At the rVV10 level, a 2D slab of S8Sn3Ta in C2/m (1 ML) shows an enthalpy of formation of -0.55 eV/atom.
At the r2SCAN meta-GGA level, a (1 1 0)-oriented CoFe3Ni surface in P4mm (3.5 Å slab) (remark: doubtful: it includes the strain energy of another functional's geometry) shows a surface energy of 2.35 J/m².
According to HSE06 hybrid DFT, K2LiNa3Ni2O4 in C222 has a highest spin moment of any atom of 0.920 μ_B and a ΔE_mix vs. I4/mmm KNa2NiO2 and I4/mmm KLi2NiO2 of 11.40 meV atom⁻¹.
According to HSE06 hybrid DFT, a (10-11)-oriented Ti2V2W3 surface in R-3m (11.2 Å slab) has a near-Fermi-level density of states (DOS, window half-width ≈ 0.2 eV) of 0.521 states/eV per atom, a spin polarization near the Fermi level of -23.54 % and a highest spin moment of any atom of 2.338 μ_B.
At the DFT (PBEsol) level, a (10-10)-oriented BaSb2Th surface in R-3m (9.3 Å slab) (remark: doubtful: the cells may differ in a second way, such as a distortion that only some of them made, so their differences needn't come from the stated change) shows a surface energy of 1.09 J/m².
At the HSE06 hybrid DFT level, Al3NiPt in P2_1/m (remark: doubtful: it includes the strain energy of another functional's geometry) shows an enthalpy of formation of -0.91 eV/atom.
At the r²SCAN+SOC level, a (1 0 0)-oriented AuPdPtTi surface in I-4m2 (3.9 Å slab) (remark: doubtful: it includes the strain energy of another functional's geometry) shows a surface energy of 1.87 J/m².
According to DFT (PBEsol), Mo_Ti in NTi3Zn3 in Fd-3m (1-in-12 replacement) has a substitution energy E_sub of 0.85 eV.
At the r²SCAN+rVV10 level, CaCoGe2Ni in I-4m2 shows a near-Fermi-level density of states (DOS, window half-width ≈ 0.2 eV) of 0.440 states/eV per atom, a spin polarization near the Fermi level of 16.06 % and a highest spin moment of any atom of 1.073 μ_B.
According to HSE06 hybrid DFT, the (11-20) surface of Ta4GaGeC2 in P-6m2 (4.7 Å film) (remark: doubtful) has a near-Fermi-level density of states (DOS, window half-width ≈ 0.2 eV) of 0.274 states/eV per atom.
According to vdW-DF2, A15 V3Pt in Pm-3n has a near-Fermi-level density of states (DOS, window half-width ≈ 0.4 eV) of 1.391 states/eV per atom.
According to HSE06 hybrid DFT, AgInPdZn in F-43m (remark: doubtful: it includes the strain energy of another functional's geometry) has an enthalpy of formation of -0.36 eV/atom.